Calculations on Mn on B's site in BN (space group F-43m) (charge +1, spin 1/2, about D2d symmetry, nucleus: B with 4 N at 1.55 to 1.57 Å, 4.44 Å from the atom with the most spin, mean of 4 alike) with DFT-HSE06 (remark: in a test radical the isotropic part was over 25% off the all-electron value) yield an isotropic hyperfine parameter a for ¹¹B of 0.35 MHz and an axial part b of the boron-11 hyperfine tensor (where A∥ = a + 2b) of 0.28 MHz.